DFT results

| compound | space group | method | remark | formation energy referenced to the I4̄2d phases of In₂AsBi and In₂PBi [meV atom⁻¹] |
|---|---|---|---|---|
| In₄AsPBi₂ | I4̄ | HISS | doubtful: the k-mesh, or the interpolation on it, may be too coarse | 1.365 |